formula & symmetry & system & method & remark & result \\
\hline
Sn3Ge3H2 & - & atomically thin sheet, with Cl for the outermost H & DFT (PBEsol) & - & work function 5.89 eV \\
Li3NbS4 & P-43m & Ga substituting for Li, 16.7% Ga & r2SCAN meta-GGA & - & calculated widest gap near the Fermi level 2.107 eV; calculated gap between filled and empty levels 2.107 eV \\
RhPt & R-3m, no. 166 & (11-20) face, 6.8 Å film & PET-OMAD-S (machine-learned potential) & - & surface energy 2.39 J/m2 \\
InAl2As2Sb & Imm2, no. 44 & - & HSE06 hybrid DFT & - & calculated widest gap near the Fermi level 1.298 eV; calculated gap between filled and empty levels 1.298 eV \\
Ta3Nb3C4N2 & Pm, no. 6 & - & MACE-MPA-0 (machine-learned potential) & - & elastic Debye temperature 399.7 K \\
TiSn2GeO8 & P-1, no. 2 & - & DFT (PBEsol) & - & energy of formation -2.09 eV/atom \\
KBe2BO3F2 & R32, no. 155 & neutral F vacancy defect, 36-atom cell, from the pure elements & DFT (PBEsol) & - & defect formation energy 6.69 eV \\
InSn4 & Ccce & - & r2SCAN meta-GGA & - & density of states within about 0.4 eV of the Fermi level 0.509 states/eV per atom \\
Pt2GeSi & P21/c & (001) surface, 11.0 Å film & r²SCAN+rVV10 & - & work function 5.03 eV \\
BN & Fmm2, no. 42 & atomically thin sheet, 1 layer & rev-vdW-DF2 & - & ionization energy 5.97 eV \\
GaAl5As6 & Cm, no. 8 & substitutional Pb impurity at the Al site (site 4 of 5), 6.67% Pb & HSE06+D3(BJ) & - & net spin moment of the cell 1 μB; largest spin moment on one atom 0.091 μB \\
PdNiSi2 & Pmn2_1, no. 31 & (100) face, 11.9 Å film & DFT (PBEsol) & - & density of states within about 0.2 eV of the Fermi level 0.377 states/eV per atom \\
MoSe2 & - & Fe substituting for Mo in a sheet, 8.33% Fe & DFT (PBE) & - & net spin moment of the cell 2 μB; largest spin moment on one atom 1.361 μB \\
ZrTi3Si4 & Cmc21 & neutral Si vacancy (site 2 of 3), 32-atom cell & r2SCAN meta-GGA & - & density of states within about 0.4 eV of the Fermi level 0.488 states/eV per atom \\
scheelite-type YAsO4 & I4_1/a, no. 88 & - & DFT (PBEsol) & - & calculated band gap 3.77 eV \\
TiGeO4 & Cmmm & (010) surface, 16.3 Å film & DFT (PBE) & - & ionization energy 7.60 eV \\
anti-K2NiF4-type Sr4Sb2O & - & - & PBE+D4 & - & mean electron mass 0.17 m_e \\
HgZnSe2 & P3m1 & - & DFT (PBE) & - & lattice constant a 4.222 Å; lattice constant c 6.996 Å; density 6.519 g/cm³; mean distance to the nearest neighbour 2.546 Å; shortest distance between two atoms 2.481 Å \\
MgZn2O3 & Cm & neutral Zn vacancy (site 2 of 4), 36-atom cell & DFT (PBE) & - & net spin moment of the cell 1.999 μB; largest spin moment on one atom 0.248 μB \\
Al2CS & R-3m & (11-20) surface, 9.6 Å film & rev-vdW-DF2 & doubtful: the gap is so narrow that the bands may be crossed or inverted & calculated smallest direct gap 0.465 eV \\
TiWGe & P-62m & (10-10) surface, 6.1 Å film & r2SCAN meta-GGA & doubtful: it includes the strain energy of another functional's geometry & surface energy 2.30 J/m2 \\
H2FeSO5 & C2/c & Cl substituting for O (4-fold site), 1 in 20 & DFT-LDA & - & net spin moment of the cell 15 μB; largest spin moment on one atom 3.418 μB \\
1T-CrTe2 & P-3m1 & sheet, 1 layer & rVV10 & - & work function 5.31 eV \\
SnSi3Ge4 & R3m, no. 160 & neutral Sn vacancy defect, 32-atom cell, from the pure elements & MACE-MPA-0 (machine-learned potential) & - & defect formation energy 1.14 eV \\
In5Al3P2Sb6 & Pm, no. 6 & - & PET-OMat-S (machine-learned potential) & - & energy of formation -0.15 eV/atom \\
Nb5Te4 & I4/m, no. 87 & (001) face, 7.3 Å film & DFT (PBE) & doubtful: it includes the strain energy of another functional's geometry & surface energy 0.99 J/m2 \\
Sc3Al2N5 & Immm, no. 71 & - & PET-MAD-S 1.6 (machine-learned potential) & - & elastic Debye temperature 958.2 K \\
ZrTiSi4 & Amm2, no. 38 & - & r2SCAN meta-GGA & - & density of states within about 0.2 eV of the Fermi level 0.209 states/eV per atom \\
MnP-type FeP & - & - & r2SCAN meta-GGA & not the ground state & net moment 0.24 μB/atom \\
perovskite LaLuO3 & - & (100) face, 5.9 Å film & DFT (PBE) & - & electron affinity 2.14 eV \\
niccolite (NiAs) & - & (11-20) face, 3.6 Å film & DFT (PBEsol) & - & density of states within about 0.4 eV of the Fermi level 0.513 states/eV per atom \\
InTe & P63/mmc & sheet, 3 layers & PBE+D3(BJ) & - & electron affinity 4.22 eV \\